DFT results

| formula | symmetry | theory | result |
|---|---|---|---|
| cubic K4Zn3PdF12 | Im-3m | r²SCAN | electron effective mass for density of states calculations 14 m_e; conduction band effective density of states N_c at 300 K 1.4e+21 cm⁻³; E(next same-spin CB) − E(lowest CB) 0.00 eV; hole effective mass 2.7 m_e; valence-band density-of-states effective mass 3.5 m_e; valence band effective density of states N_v at 300 K 1.7e+20 cm⁻³ |
| orthorhombic ZnSnAsP | I212121 | r²SCAN | electronic band gap at the r2SCAN level without SOC 0.76 eV |
| La6Rh2In | C2/m | r²SCAN | E_form -0.53 eV atom⁻¹ |
| rhombohedral U2SeS3 | R-3m | r2SCAN+rVV10 | E_form -1.63 eV atom⁻¹ |
| monoclinic Zr4ZnIn | C2/m | r²SCAN | wavelength of the dip in reflectivity 560 nm; reflectivity at the bottom of the spectral dip 49 % |
| tetragonal Rb2In7Bi | P-4m2 | r²SCAN | CIELAB lightness L* 79; a* coordinate in CIELAB color space 3; CIE b* 3; CIELAB chroma C* 4 |
| orthorhombic Ca2InSn3 | Cmmm | r²SCAN | bandwidth of hyperbolic dispersion 0.00 eV; average interband contribution to Im(ε) in the 800–2500 nm range 53 |
| hexagonal HfZnIn | P-6m2 | r²SCAN | size of the Zn NMR quadrupolar coupling C_Q 3.47 MHz; highest pure quadrupole resonance frequency of zinc 1.04 MHz; EFG V_zz (In) 8.04 ×10²¹ V/m²; EFG asymmetry parameter η at the In site 0.00; size of the In NMR quadrupolar coupling C_Q 150 MHz; highest pure quadrupole resonance frequency of indium 25.0 MHz |